Computed values

DFT-r2SCAN predicts that 193Ir Mössbauer spectroscopy of monoclinic Sc3ZrIr (C2/m) has an Ir IS vs. Ir metal of 1.83 mm/s.
DFT-r2SCAN predicts that the 193Ir Mössbauer spectrum of Hf2TiIrAu2Al3 (Amm2) has an Ir IS vs. Ir metal of 1.48 mm/s.